crystal, symmetry, case, lab value, theory, remark, result
rock-salt SrO, Fm-3m, F on O's site, -, r²SCAN with HSE06 band edges, further charges may be stable, transition level above valence band (+1/0) 4.77 eV
AlV₃O₉, C2/c, "Tb incorporated on the vanadium sublattice, Wyckoff position 8f (0.12, 0.1, 0.18)", -, r²SCAN with HSE06 band edges, 4f levels left out, transition level above valence band (+2/+1) 1.23 eV; transition level below conduction band (+2/+1) 2.67 eV
Nb₂SiTe₄, P2₁/c, H interstitial, -, DD-RSH-CAM, -, transition level above valence band (+1/0) 0.15 eV; transition level below conduction band (+1/0) 0.21 eV
AgIn₂AsS₂, I-4m2, vacant S site, -, HSE06, -, transition level above valence band (+2/0) 0.35 eV; transition level below conduction band (+2/0) 0.45 eV
AgCuGa₂Te₂Se₂, C2, F incorporated on the Te sublattice, -, HSE06, -, transition level above valence band (+1/-1) 0.58 eV; transition level below conduction band (+1/-1) 0.61 eV
SrCa₃Hf₄O₁₂, Pm, Li incorporated on the Sr sublattice, -, DD-RSH-CAM, -, transition level above valence band (0/-1) 1.79 eV; transition level below conduction band (0/-1) 5.73 eV
schafarzikite-type zinc antimonite, -, vacant Zn site, -, HSE06, -, transition level above valence band (+2/-1) 0.90 eV; transition level below conduction band (+2/-1) 2.73 eV; transition level above valence band (-1/-2) 0.93 eV; transition level below conduction band (-1/-2) 2.70 eV
diamond cubic elemental silicon, Fd-3m, Al interstitial, "Si (Fd-3m): defect level above the valence band 0.17 eV (for Al, interstitial Al, double donor, second donor level (+/++)), defect level above the valence band 0.17 eV (for Al, donor, interstitial, after irradiation)", HSE06, further charges may be stable, transition level above valence band (+2/+1) 0.21 eV; transition level below conduction band (+2/+1) 0.94 eV; transition level above valence band (+1/0) 1.12 eV; transition level below conduction band (+1/0) 0.03 eV
1T-platinum(IV) sulfide, -, F incorporated on the S sublattice, -, HSE06, further charges may be stable, transition level above valence band (+1/0) 0.47 eV; transition level below conduction band (+1/0) 0.75 eV
YNiSb, F-43m, C incorporated on the Sb sublattice, -, HSE06, -, transition level above valence band (0/-1) 0.02 eV; transition level below conduction band (0/-1) 0.42 eV
germanium-I, -, substitutional Na dopant, -, HSE06, -, transition level above valence band (-1/-2) 0.47 eV; transition level below conduction band (-1/-2) 0.29 eV; transition level above valence band (-2/-3) 0.61 eV; transition level below conduction band (-2/-3) 0.16 eV
Ba₃P₂Se₈, P2₁/c, "Mn incorporated on the Ba sublattice, 4e site (0.42, 0.52, 0.33)", -, r²SCAN+rVV10 with HSE06 band edges, -, transition level above valence band (+1/0) 0.12 eV; transition level below conduction band (+1/0) 1.92 eV
orthorhombic ZnSb, Pbca, Se on Sb's site, -, HSE06, further charges may be stable, transition level above valence band (+1/-1) 0.26 eV; transition level below conduction band (+1/-1) 0.36 eV; transition level above valence band (-1/-3) 0.62 eV; transition level below conduction band (-1/-3) 0.00 eV
fluorite cerium(IV) oxide, -, Fe interstitial, -, r²SCAN with HSE06 band edges, further charges may be stable, transition level above valence band (+4/+3) 1.04 eV; transition level above valence band (+3/+2) 1.59 eV
In₂Ti₂O₇, C2/m, Al incorporated on the Ti sublattice, -, r²SCAN with HSE06 band edges, -, transition level above valence band (+2/+1) 0.96 eV
GeS (germanium(II) sulfide), P2₁/m, Ga incorporated on the Ge sublattice, -, HSE06, "The perfect crystal gains by a distortion that a defect or a carrier set off in another calculation, so it is probably unstable at 0 K, and these numbers are for the undistorted form", transition level above valence band (+1/0) 0.07 eV; transition level below conduction band (+1/0) 0.39 eV; transition level above valence band (0/-1) 0.11 eV; transition level below conduction band (0/-1) 0.36 eV
MgIn₂SnAs₄, I-42m, vacant Mg site, -, HSE06, further charges may be stable, transition level above valence band (+2/-2) 0.40 eV; transition level below conduction band (+2/-2) 0.52 eV
NaW2O5(AsO4), P212121, As vacancy, -, r²SCAN with HSE06 band edges, further charges may be stable, transition level above valence band (-1/-2) 2.02 eV; transition level below conduction band (-1/-2) 1.20 eV
ZnInGaO₄ (IGZO), R3m, W incorporated on the In sublattice, -, r²SCAN with HSE06 band edges, further charges may be stable, transition level above valence band (+3/+2) 2.07 eV; transition level below conduction band (+3/+2) 0.94 eV; transition level above valence band (+2/+1) 2.74 eV; transition level below conduction band (+2/+1) 0.27 eV
amorphous N₀.₅₇₁₄Si₀.₄₂₈₆, -, "vacant N site, arithmetic mean over sites", -, r²SCAN, the same calculation in HSE06 failed its lab check in oxides; a learned potential made the glass, transition level above valence band (+2/+1) -0.37 eV; transition level above valence band (+1/0) 1.70 eV; transition level above valence band (0/-1) 1.99 eV; transition level above valence band (+1/-1) 1.84 eV
HfGeO4, I41/a, Ge on Hf's site, -, r²SCAN with HSE06 band edges, further charges may be stable, transition level above valence band (+4/+3) 0.85 eV
c-indium sesquioxide, -, As interstitial, -, r²SCAN with HSE06 band edges, -, transition level above valence band (+1/0) 2.57 eV
Bi₃SbTe₆, R-3m, vacant Sb site, -, HSE06, -, transition level above valence band (+1/-3) 0.29 eV
SrGe₂P₂, P4₂mc, vacant P site, -, DD-RSH-CAM, -, transition level above valence band (+1/0) 0.55 eV; transition level below conduction band (+1/0) 0.58 eV; transition level above valence band (0/-1) 0.62 eV; transition level below conduction band (0/-1) 0.51 eV
ordered Mg₀.₇₅Zn₀.₂₅Te, P-43m, vacant Mg site, -, HSE06, further charges may be stable, transition level above valence band (+3/+2) 0.03 eV
orthorhombic iron disulphide, -, Cl incorporated on the S sublattice, -, HSE06, -, transition level above valence band (+1/0) 0.89 eV; transition level below conduction band (+1/0) 1.34 eV; transition level above valence band (0/-1) 1.97 eV; transition level below conduction band (0/-1) 0.26 eV
palmierite (lead potassium sulfate), -, vanadium incorporated on the Pb sublattice, -, r²SCAN with HSE06 band edges, further charges may be stable, transition level above valence band (+3/+2) 0.49 eV
CaGa₂P₂, P6₃/mmc, H interstitial, -, DD-RSH-CAM, -, transition level above valence band (+1/0) 0.01 eV; transition level below conduction band (+1/0) 0.74 eV; transition level above valence band (0/-1) 0.01 eV; transition level below conduction band (0/-1) 0.74 eV
Bi2O2(TeO3), Aem2, Fe on Te's site, -, r²SCAN+rVV10 with HSE06 band edges, -, transition level above valence band (0/-1) 1.60 eV; transition level below conduction band (0/-1) 1.54 eV
tetragonal bismuthyl chloride, P4/nmm, vacant Bi site, -, HSE06, further charges may be stable, transition level above valence band (+3/+1) 0.20 eV; transition level below conduction band (+3/+1) 3.38 eV
amorphous Hf₀.₃₃₃₃O₀.₆₆₆₇, -, "Co incorporated on the Hf site, arithmetic mean over sites", -, HSE06, this method failed its lab check; a learned potential made the glass, transition level above valence band (-1/-2) 2.05 eV; transition level below conduction band (-1/-2) 3.56 eV; transition level above valence band (-2/-3) 4.94 eV; transition level below conduction band (-2/-3) 0.67 eV
SrCuAs, P63/mmc, Gd on Sr's site, -, r²SCAN with HSE06 band edges, further charges may be stable; 4f levels left out, transition level above valence band (+1/0) 0.42 eV; transition level below conduction band (+1/0) 0.12 eV